Simulation summary

[DFT-PBEsol] SnSi3 in P21/m: average DOS within approximately ±0.4 eV of the Fermi level = 0.199 states/eV per atom
[DFT-PBE] Pd in Fm-3m, Ag substituting for Pd, 1 in 27 (remark: doubtful): average DOS within approximately ±0.4 eV of the Fermi level = 1.563 states/eV per atom